Computed values

an unsupported (001) nanosheet comprising 8 cationic layers of m-ZrO$_2$ (P21/c) (with 2 H2O taken up on each face per 27 Å² cell) was studied in r2SCAN+rVV10 (remark: not checked against measurements), where its spacing between cation layers 1 and 2 (counted from the surface, mean of both faces) equals 2.638 Å, its spacing between cation layers 2 and 3 (counted from the surface, mean of both faces) equals 2.613 Å, its spacing between cation layers 3 and 4 (counted from the surface, mean of both faces) equals 2.613 Å and its spacing between cation layers 4 and 5 (counted from the surface, mean of both faces) equals 2.611 Å.
a Pca2_1 HfO$_2$ (010) slab in vacuum (6 cation layers) (polar axis c, bare) was studied in r2SCAN+rVV10 (remark: not checked against measurements), where its spacing between cation layers 1 and 2 (counted from the surface, mean of both faces) equals 2.248 Å, its spacing between cation layers 2 and 3 (counted from the surface, mean of both faces) equals 2.692 Å and its spacing between cation layers 3 and 4 (counted from the surface, mean of both faces) equals 2.312 Å.
a free-standing (101) film of 8 cation layers cut from polar orthorhombic (Pca21) Hf0.5Zr0.5O2 (polar axis c, Hf and Zr in alternate planes, at -1.5% biaxial strain, with 1 × (OH⁻ added on the positive face and H⁺ added on the negative face) per 36 Å² cell) was studied in r2SCAN+rVV10 (remark: not checked against measurements), where its spacing between cation layers 1 and 2 (counted from the polarization's positive face) equals 1.682 Å, its spacing between cation layers 2 and 3 (counted from the polarization's positive face) equals 1.841 Å, its spacing between cation layers 3 and 4 (counted from the polarization's positive face) equals 1.842 Å, its spacing between cation layers 4 and 5 (counted from the polarization's positive face) equals 1.847 Å, its spacing between cation layers 5 and 6 (counted from the polarization's positive face) equals 1.811 Å and its spacing between cation layers 6 and 7 (counted from the polarization's positive face) equals 1.922 Å.
Within r2SCAN+rVV10, a self-supporting (001)-cut sheet of tetragonal anatase (I41/amd) TiO$_2$ made up of 6 layers of cations (2×2 cell, with 8 H2O taken up on each face per 57 Å² cell) (remark: not checked against measurements) is found to have a spacing between cation layers 1 and 2 (counted from the surface, mean of both faces) of 2.369 Å, a spacing between cation layers 2 and 3 (counted from the surface, mean of both faces) of 2.378 Å and a spacing between cation layers 3 and 4 (counted from the surface, mean of both faces) of 2.387 Å.
Within r2SCAN+rVV10, a free-standing (11-20) film of 3 cation layers cut from wurtzite (P63mc) ZnO (bare) (remark: not checked against measurements) is found to have a spacing between cation layers 1 and 2 (counted from the surface, mean of both faces) of 1.431 Å.
Within r2SCAN+rVV10, a free-standing α-Ga$_2$O$_3$(01-12) slab (corundum, R-3c) with 6 cation layers (indexed on a 5.0 × 5.0 × 13.4 Å cell, bare) (remark: not checked against measurements) is found to have a spacing between cation layers 1 and 2 (counted from the surface, mean of both faces) of 1.379 Å, a spacing between cation layers 2 and 3 (counted from the surface, mean of both faces) of 2.169 Å and a spacing between cation layers 3 and 4 (counted from the surface, mean of both faces) of 1.496 Å.
an unsupported (100) nanosheet of 12 cation layers taken from cubic rock-salt GaN (Fm-3m) (bare) was studied in r2SCAN+rVV10 (remark: not checked against measurements), where its spacing between cation layers 1 and 2 (counted from the surface, mean of both faces) equals 2.054 Å, its spacing between cation layers 2 and 3 (counted from the surface, mean of both faces) equals 2.117 Å, its spacing between cation layers 3 and 4 (counted from the surface, mean of both faces) equals 2.105 Å, its spacing between cation layers 4 and 5 (counted from the surface, mean of both faces) equals 2.106 Å, its spacing between cation layers 5 and 6 (counted from the surface, mean of both faces) equals 2.107 Å and its spacing between cation layers 6 and 7 (counted from the surface, mean of both faces) equals 2.106 Å.